First-principles data

According to r²SCAN+U, CrVMoO6 [Pmn21] has a magnetic moment per atom of 0.56 μ_B/atom. At the r²SCAN+rVV10 level, In$_2$TeO$_6$ [P321] shows a magnetic moment per atom of 0.00 μ_B/atom.